[transition-state theory on ωB97M-V//r²SCAN+rVV10] OH-terminated amorphous SiO₂ (4.1 OH nm⁻²), tricarbonyl(1,3-cyclohexadiene)ruthenium adsorbed on a full inhibitor layer of trimethoxy(propyl)silane (bound by Si(nPr)(OMe)3 + H* → SiC5H13O2* + CH4O; 2.8 per nm²), less one molecule per cell,, surface cell area 1.45 nm² (remark: not checked against measurements; one patch of a glass that a learned potential made; the slab has a lower form; with estimated vibrations): Arrhenius activation energy of molecular desorption at 250 °C = 0.65 eV, decadic logarithm of the molecular desorption rate constant in s⁻¹ at 150 °C = 10.2, decadic logarithm of the molecular desorption rate constant in s⁻¹ at 250 °C = 11.8, decadic logarithm of the molecular desorption rate constant in s⁻¹ at 350 °C = 12.8
[r²SCAN+rVV10] Si(111) terminated with one H per outermost Si atom, etch step (*Si)Si(OH)3 + OH(g) → *Si• + Si(OH)4(g) (OH• breaking the last Si-Si back bond; once the site has reacted with 2 H2O), 1.15 nm² supercell (remark: this method missed its lab check on barriers; its electronic state is in doubt; no saddle was found; semilocal DFT tends to lower or remove radicals' barriers): maximum energy climb along the path through desorption, from any state to a later one = 0.44 eV
[r²SCAN+rVV10] wurtzite GaN with Mg on 16.7% of the cation sites and Zr on 16.7% of the cation sites, (0001) film at +2% biaxial strain, one quasi-random Ga32Mg8Zr8N48 cell: volume per cation site = 24.87 Å3, lattice parameter ratio c/a = 1.524, mean u parameter = 0.3930, mean biaxial stress (tension positive) = 5.8 GPa
[HSE06 on r²SCAN geometries] In-Ga-Zn oxide (amorphous, 4:1:1 metal atomic ratio), In atom (neighbours O at 2.10, 2.12, 2.14, 2.22, 2.26 and 2.28 Å; nearest metal Ga at 2.93 Å; 4.94 Å from the defect) at an O vacancy (charge +1; the missing O was bonded to 3 In and 1 Zn; nearest metals In at 2.0 Å, In at 2.3 Å, Zn at 2.4 Å, In at 2.4 Å and Zn at 3.2 Å) (remark: not checked against measurements; a learned potential made the glass; it may ionize in a larger cell; this method's Ga and In couplings were 30 to 70% too small in two measured radicals; the isotropic part lacks core polarization; this form is never the stable one in HSE06): A_iso(¹¹⁵In) = 91.0 MHz, ¹¹⁵In hyperfine coupling tensor principal component (smallest in magnitude) = 89.0 MHz, ¹¹⁵In HFCC (intermediate-magnitude principal component) = 89.0 MHz, principal value of A(¹¹⁵In) with the largest magnitude = 96.0 MHz
[ωB97M-V//ωB97X-D3(BJ)] gas-phase ion-pair formation e⁻ + RuCpEt(CO)2 → RuCpEt(CO)⁻ (rearranged) + CO⁺ + e⁻ (remark: not checked against measurements): 0 K thermochemical limit for the reaction = 14.89 eV
[HSE06 on r²SCAN geometries] Ga-Zn-O in the amorphous phase (Ga:Zn at. ratio 1:1), O atom (bonded to 1 Ga and 3 Zn; 2.89 Å from the defect) at an O vacancy holding one H (charge +1; as H on metal; the missing O was bonded to 3 Ga; nearest metals Ga at 1.7 Å, Ga at 2.0 Å, Ga at 2.7 Å, Zn at 3.2 Å and Zn at 3.2 Å) (remark: such values missed their lab check; a learned potential made the glass): NQCC C_Q for ¹⁷O = 3.01 MHz
[rev-vdW-DF2//r²SCAN+rVV10] β2 phase of the otherwise clean GaAs(001)-(2×4) surface, reaction AsH2* + H* → AsH* + H2(g) (elimination from an adsorbed fragment; the group's H leaves with the other site's H) at a threefold atom at the trench's edge and the dimer atom that it bears (Ga-AsH2 and As-H), 2.55 nm² supercell (remark: not checked against measurements; the path's product lies well above the lowest): reverse activation energy from the adsorbed products = 0.07 eV
[PBEsol ΔSCF on r²SCAN+rVV10 geometries] bare Mo(110), surface Mo atom (bonded to H and 10 Mo; level with the adsorbate-free surface's top heavy atom; one of 2 alike) beside the adsorbed product of the step C5H5* → C5H4* + H* (earlier: Cp is adsorbed alone), coverage 0.89 per nm² (remark: its lab check passed, but had no case like this; the product may have lower forms): BE(Mo 3d5/2) relative to the Fermi edge with single-line experimental calibration = 227.72 eV, ΔEB(Mo 3d5/2) relative to the substrate line = -0.17 eV
[PW6B95-D3(BJ)//ωB97X-D3(BJ)] the gas-phase reaction Si(CH3)2(N(CH3)2)2 + SiH3NHSiH3 → Si(CH3)2(N(CH3)2)(N(SiH3)2) + HN(CH3)2, second reactant: a molecular model of an imide bridge; surface modeled: silicon nitride (remark: not checked against measurements): molar reaction enthalpy ΔrH at T = 298 K = -24.7 kJ/mol
[r²SCAN with spin–orbit coupling] LaPtIn (P-62m), r2SCAN structure: Sharvin conductance per unit area through the (0001) plane = 0.453 ×10¹⁵ S/m², Sharvin conductance per unit area through the (101̄0) plane = 0.278 ×10¹⁵ S/m², Sharvin conductance per unit area through the (112̄0) plane = 0.277 ×10¹⁵ S/m², Sharvin conductance per unit area through the (101̄1) plane = 0.419 ×10¹⁵ S/m²
[a collision-limit estimate on ωB97M-V//PBE0-D3(BJ)] gas-phase reaction CoEt(CO)4 → Co(CO)4 + Et (remark: not checked against measurements; unsure, as CCSD(T) disagrees): common logarithm of an upper bound on the high-pressure-limit rate constant in s⁻¹ at 200 °C = 4.1, common logarithm of an upper bound on the high-pressure-limit rate constant in s⁻¹ at 300 °C = 7.0, common logarithm of an upper bound on the high-pressure-limit rate constant in s⁻¹ at 400 °C = 8.9
[rev-vdW-DF2] Al(N(CH₃)₂)2(acac)* → Al(N(CH₃)₂)2* + acac* on the Al/Sc-terminated Al₃Sc(111) surface, acac: acetylacetonate (remark: this method puts whole depositions too far uphill): ΔEr (each adsorbed species calculated separately) = -0.01 eV
[detailed balance with unit sticking on r²SCAN+rVV10//rev-vdW-DF2] SiH3Cl adsorbed on Ru/Si-terminated CsCl-type RuSi(110) (remark: the same calculation in rev-vdW-DF2 missed its lab check on binding energies; some starts fell apart, so it may be short-lived): log10 of the desorption rate constant in s⁻¹ at 200 °C = -3.4, log10 of the desorption rate constant in s⁻¹ at 300 °C = 0.0, log10 of the desorption rate constant in s⁻¹ at 400 °C = 2.4
[DFT (PBEsol)] polar orthorhombic (Pca21) HfO2 with Mg on 3.12% of the cation sites and compensating vacancies on 1.56% of the O sites, (001) film at +1% biaxial strain, one quasi-random Hf31MgO63 cell, lowest unconstrained path found for polarization reversal in 32 formula units (remark: not checked against measurements; the path passes a structure below both polar states): activation barrier for ferroelectric switching = 31.5 meV per formula unit
[transition-state theory with Eckart tunneling on ωB97M-V//ωB97X-D3(BJ)] gas-phase reaction Al(CH3)3 + SiCl(OSiH3)3 → Al(CH3)2Cl + Si(CH3)(OSiH3)3, second reactant: a molecular model of a chloride; surface modeled: silica (remark: not checked against measurements): common logarithm of the limiting high-pressure reaction probability per collision at 100 °C = -18.1, common logarithm of the limiting high-pressure reaction probability per collision at 200 °C = -15.8, common logarithm of the limiting high-pressure reaction probability per collision at 300 °C = -14.3, common logarithm of the limiting high-pressure reaction probability per collision at 400 °C = -13.2
[RPBE on r²SCAN+rVV10 geometries] a shorted capacitor of tetragonal (P4mm) BaTiO3 (001) between Ni-ended NiAl(001) electrodes, 16 cation planes thick, ending in TiO2 below and BaO above, CsCl-type NiAl strained to fit the film, abrupt single-domain model, polarized toward the top interface, reached by spontaneous reversal from the opposite polarity (remark: not checked against measurements; a band edge is near the Fermi level in r2SCAN+rVV10, so carriers may spill into the film): out-of-plane electric field in the film (negative when opposite to the polarization) = -0.2 MV/cm
[optB88-vdW//r²SCAN+rVV10] OH-terminated amorphous Al₂O₃ (7.2 OH nm⁻²), reaction O-H* + Ru(EtCp)2 → O-Ru(EtCp)* + EtCpH (Ru(EtCp)2 = bis(ethylcyclopentadienyl)ruthenium) at a full inhibitor layer of (dimethylamino)trimethylsilane (bound by SiMe3(NMe2) + H* → SiC3H9* + C2H7N; 2.7 per nm²), less one molecule per cell,, surface cell area 1.11 nm² (remark: not checked against measurements; one patch of a glass that a learned potential made; the slab has a lower form): reaction energy to the adsorbed products, relative to the separated reactants = 0.24 eV, net reaction energy with reactants and products at infinite separation = 1.59 eV
[HSE06 ΔSCF on r²SCAN+rVV10 geometries] hydroxylated m-HfO₂(1̄11) slab with 2.3 singly coordinated and 2.3 bridge-bonded OH groups per nm² of surface, O atom (in C8H13HfO; bonded to C and Hf, and to Hf of the surface) of the adsorbed product of the step O-H* + Hf(MeCp)2Me(OMe) → O-Hf(MeCp)Me(OMe)* + MeCpH, adsorbed at an areal density of 0.76/nm² (remark: not checked against measurements; the product may have lower forms): core-level O 1s binding-energy shift (relative to O bonded to C and Hf in gaseous Hf(MeCp)2Me(OMe)) = 0.59 eV
[r²SCAN ΔSCF on HSE06 geometries] a-HfO₂ on a-In₂O₃, O atom (bonded to 3 Hf at 1.99 to 2.14 Å; 5.3 Å into the amorphous HfO2 from the interface) in a stack (remark: atoms' shifts narrowly missed their lab check; one small model of the interface; includes this model's interface dipole): oxygen 1s binding energy minus its average over the interior of the amorphous In₂O₃ layer = 0.50 eV
[r²SCAN with semicore states] amorphous InGaZnO4 (cooled at 270 K/ps), O atom (bonded to 2 In, 1 Ga and 1 Zn at 1.85 to 2.47 Å), defect-free, quenched sample 3 (remark: such values missed their lab check; a learned potential made the glass; the sign means little, as η is near 1): NQCC C_Q for ¹⁷O = -3.51 MHz
[ωB97M-V//ωB97X-D3(BJ)] gaseous Ru(CO)3(PMe3), name: tricarbonyl(trimethylphosphine)ruthenium: cation relaxation energy (E_relaxed − E_neutral geometry) = -1.04 eV, change in anion energy upon geometry optimization from the neutral structure = -0.42 eV
[HSE06 on r²SCAN geometries] In-Ga-Zn oxide (amorphous, 4:2:3 metal atomic ratio), Zn atom (bonded to 4 O; 2.47 Å from the defect) at interstitial H (charge -1; as a hydroxyl; nearest metals Zn at 2.5 Å, Zn at 2.5 Å, In at 2.6 Å, In at 2.9 Å and In at 3.0 Å) (remark: such values missed their lab check; a learned potential made the glass; it may ionize in a larger cell; metals trap two of the electrons, and in HSE06 such forms are almost never as stable as charge +1): ⁶⁷Zn quadrupole coupling constant (C_Q) = -15.8 MHz
[ωB97X-D3(BJ)] product complex of the gas-phase ligand exchange Mo(CH2CHCH2)Cp(CO)2 + Si2H6 → MoHCp(CO)2 + CH2CHCH2SiH2SiH3, S = 0: r(Si–C) for the bond made in the reaction = 1.91 angstrom, Si-C Mayer bond order (bond formed by the reaction) = 1.02
[DFT (PBEsol)] zinc-blende-type GaN alloyed with Ca and Zr at cation fractions of 8.33% and 8.33%, respectively, unstressed, disorder represented by a single Ga₄₀Ca₄Zr₄N₄₈ quasirandom cell (remark: not checked against measurements): unit-cell dimension a = 4.595 angstrom
[DFT (PBEsol)] HfO₂ in the polar orthorhombic Pca2_1 structure with Y replacing 12.5% and Si replacing 6.25% of the cations, charge-balanced by vacancies on 3.12% of the O sites, unstressed, disorder represented by a single Hf₂₆Y₄Si₂O₆₂ quasirandom cell (remark: the polar phase is strongly distorted): εr^S (static, mean) = 27.4, εaa(0) at fixed strain, a being the long axis = 20.2, clamped static relative permittivity along b = 27.5, ε33^S (static, polar axis c) = 34.4
[RPBE//rev-vdW-DF2] *CH₃C(CH₂)C(CH₂)CH₂ → *CH₃C(CH)C(CH₂)CH₂ + *H on RuAl(100) (Al-terminated) (remark: not checked against measurements): ΔEr (each adsorbed species calculated separately) = 0.38 eV
[DFT (PBEsol)] (001)-oriented TiO₂/SiO₂ superlattice in the rutile structure, orthorhombic Amm2, 3:1 cation planes per period, zero-stress geometry, ideal rutile frame with a ≤ b (remark: the same calculation in r2SCAN+rVV10 missed its lab check; the cell is polar, so this may be a frozen ferroelectric's response; undoped rutile TiO2 comes out much too soft): soft-mode frequency (E ∥ a) = 197 cm^-1, soft-mode frequency along the b axis = 197 cm^-1, soft phonon frequency for polarization along c = 134 cm^-1, a-axis soft-mode contribution normalized to the a-axis ionic dielectric constant = 0.24, fraction of the b-axis ionic permittivity due to the soft mode = 0.24, soft-mode share of the c-axis lattice permittivity = 0.67
[DFT (r2SCAN)] In-Zn-O in the amorphous phase (In:Zn at. ratio 1:2), O atom (neighbours Zn at 1.94 Å (which has 4 O), Zn at 1.97 Å (4 O), Zn at 2.07 Å (4 O), In at 2.14 Å (6 O)), pristine structure from quench run 2 (remark: not checked against measurements; a learned potential made the glass): initial-state O 1s binding energy relative to the average for oxygen in the defect-free film = 0.44 eV
[r²SCAN ΔSCF on r²SCAN+rVV10 geometries] bare Ru(0001), C atom (in C14H16Ru; bonded to 3 C and Ru; one of 2 alike) of reacted Ru(EtCp)2 (split into C14H16Ru (on Ru) and 2 × H (on Ru)), coverage 0.99 per nm² (remark: not checked against measurements; other products may be lower; the hole is probably overscreened in this small cell): core-level C 1s binding-energy shift (relative to C bonded to 3 C and Ru in gaseous Ru(EtCp)2, after adding the adsorbate-free surface's work function) = 0.15 eV, final-state (screening) part of the C 1s shift (relative to C bonded to 3 C and Ru in gaseous Ru(EtCp)2, after adding the adsorbate-free surface's work function) = -1.81 eV
[DFT (r2SCAN)] oxygen interstitial (O_i) in amorphous In-Ga oxide with In:Ga = 2:1, peroxide site, bond lengths at q = 0: O(1)–Ga 1.88 Å, O(1)–In 2.39 Å, O(2)–Ga 1.90 Å, O(2)–In 2.23 Å (remark: a learned potential made the glass; not checked against measurements, and a related check on crystals missed; the RPA puts such levels lower in energy; one site in one model): trap depth Ec − Et (2−/0) = 0.61 eV
[RPBE] carbon segregated at the Mo(110)∥Ti(0001) coincidence interface, one impurity atom per 1.05 nm², near-coincidence match of 15:14 surface cells, in-plane rotation 0.4°, misfit accommodated by straining the titanium 1.4% and -0.6% (remark: the same calculation in r2SCAN missed its lab check; an idealized interface, with no sites tried inside the Ti; the partner has distorted; the host has moments that may be an artifact): Rice-Wang change in work of separation per solute atom, solute on the Ti fracture surface (negative if embrittling) = 0.61 eV
[rev-vdW-DF2] reaction Mo((CH3)3CN)2* → Mo(CH3C(CH2)(CH3)N)((CH3)3CN)* + H* on Mo/N-terminated β-Mo2N(001): C-H bond length in the transition state (breaking bond) = 1.61 angstrom, TS imaginary mode frequency with a frozen slab (absolute value) = 1011 cm^-1, net atomic Bader charges summed over the adsorbate in the transition state = -1.16 e, zero-point energy correction to the forward activation energy = -0.16 eV